{"formula": "Na4H3F", "sg": "P4/mmm", "case": "+1.5% shear strain between [110] and [001]", "xc": "BLYP+D3(BJ)", "calculated bandgap energy [eV]": 4.5}
{"formula": "MnV2SnO6", "sg": "P21/m", "xc": "PBE+U", "atomic volume [Å³ per atom]": 11}
{"formula": "cubic O2 Pd1", "sg": "Fm-3m", "xc": "DFT (PBE)", "calculated density [g/cm^3]": 7.332, "avg. NN distance r_NN [Å]": 2.167, "lattice parameter a [Å]": 5.005, "min. NN distance for Pd [Å]": 2.167, "experiment": "O2 Pd1 (rutile, P42/mnm): density 7.44 g/cm³ (powder, pycnometric)"}
{"formula": "LiMg6GaO8", "sg": "P4/mmm", "case": "-2% uniaxial strain along [110]", "xc": "CHGNet 0.3.0 (machine-learned potential)", "atomic volume [Å³ per atom]": 9}
{"formula": "rhombohedral Ge1 Mg1 N2", "sg": "R3m", "xc": "DFT (PBE)", "formation energy [eV atom⁻¹]": -0.4}
{"formula": "ScPb2PS6", "sg": "Fm-3m", "xc": "DFT (PBEsol)", "atomic volume [Å³ per atom]": 20}
{"formula": "tetragonal Al2 Ir1 Rh1", "sg": "P4/mmm", "xc": "DFT (LDA)", "remark": "without LO-TO splitting", "ω_max(Γ) [cm-1]": 439}
{"formula": "rhombohedral Ba2BiTaO6", "case": "+2% biaxial strain in the (0001) plane, other dimensions held", "xc": "DFT (PBEsol)", "E_strained − E_unstrained [meV atom⁻¹]": 12.20, "mean in-plane stress σ_∥ (positive = tensile) [GPa]": 5.857}